As measured, K (bcc, Im-3m) has a mean surface energy of 0.149 J/m². At the AM05 level, a (0001)-oriented surface of hcp potassium (P6₃/mmc) (thickness t = 15.6 Å) (remark: doubtful: it includes the strain energy of another functional's geometry) shows a surface energy γ of 0.11 J/m2.
At the optB86b-vdW level, a (0001)-oriented surface of SnMn₃ (P6₃/mmc) (thickness t = 8.6 Å) (remark: doubtful: it includes the strain energy of another functional's geometry) shows a surface energy γ of 1.95 J/m2.
At the PBEsol level, a (100)-oriented surface of CaBGeP (P4/nmm) (thickness t = 8.0 Å) shows a surface energy γ of 0.73 J/m2.
At the PBE level, a (110)-oriented surface of gamma titanium aluminide (thickness t = 12.0 Å) shows a surface energy γ of 1.63 J/m2.